First-principles data

NiAs-type PdTe by HSE03 → theoretical band-gap energy 0.00 eV; vs experimental value: band gap = 0 eV (NiAs type, a metal, no gap)
Ca₅Ag (101) surface (P4/mmm), d_slab = 11.0 Å by r2SCAN+SOC → WF 2.78 eV
MgBe₂Zn₂S₅ (11-20) surface (R3m), d_slab = 5.5 Å by r2SCAN+D3(BJ) → electron affinity χ 3.35 eV
Ti2RuNiGe2 (Pmn21), (110) surface, 9.7 Å film by r²SCAN → surface energy 1.96 J m-2
GaAl₄PSb₄ (100) surface (Imm2), d_slab = 4.3 Å by HISS → theoretical band-gap energy 2.38 eV
Y3Ru2Au (P4/mmm), (110) surface, 9.6 Å film by r2SCAN+D3(BJ)+SOC → theoretical band-gap energy 0.00 eV
La₂Rh₂Au (Cmmm), V_La[0] center, 25-atom supercell, elemental reference states by r²SCAN → E_f 3.82 eV
Ba₃OS₂ (P-3m1), V_Ba[0] center (next to 6 S), supercell of 24 atoms by GGA-PBEsol → theoretical widest band gap in the vicinity of the Fermi level 2.074 eV, theoretical HOMO-LUMO energy gap ΔEHL 0.000 eV
Cs₂MgCdP₂ (P-4m2), Ag_Cd center, 1 of 8 replaced by r²SCAN → theoretical widest band gap in the vicinity of the Fermi level 1.214 eV, theoretical HOMO-LUMO energy gap ΔEHL 0.000 eV
Sc4In3N7 (R3), O substituting for N (site 2 of 3), 1 in 14 by TPSS (remark: doubtful: it includes the strain energy of another functional's geometry) → substitution energy E_sub -2.08 eV
TiCl₂ (Fmm2), sheet, layer count 4 by r2SCAN+D3(BJ) → ionization potential 4.35 eV
Ca₂LaYAl₄Si₄ (C2/m) by SevenNet-0 (machine-learned potential) → VRH shear modulus G 22.98 GPa, Hill-averaged Young's modulus 60.34 GPa, frequency of the highest optical mode at Γ in the computed cell 342.0 1/cm, ΔH_mix relative to CaLaAl₂Si₂ (P-3m1) and CaYAl₂Si₂ (P-3m1) 4.508 meV atom⁻¹, VRH Poisson's ratio 0.313, isotropic aggregate VP 5.048 km/s